NaLi3Cl3Br (Pm-3m) was studied in BEEF-vdW, where its formation energy equals -1.9 eV per atom.
Within HSE06, CrGa2 (P6/mmm) is found to have a formation energy of 0.0 eV per atom.
IrNaS2 (R-3m) was studied in RPA@r2SCAN, where its formation energy equals -0.9 eV per atom.
CuGaC4N4 (P-43m) was studied in LDA, where its formation energy equals 0.4 eV per atom.
ZnPd2Zr3 (P4mm) was studied in HSE06 (remark: doubtful: it includes the strain energy of another functional's geometry), where its formation energy equals -0.6 eV per atom.
Au2AgCu2Sn (P-4m2) was studied in r2SCAN, where its formation energy equals 0.2 eV per atom.
Within PBEsol+D3, HgCd4STe4 (R3m) is found to have a formation energy of -0.3 eV per atom.
Within r2SCAN, Au6In (C2/m) is found to have a formation energy of -0.1 eV per atom.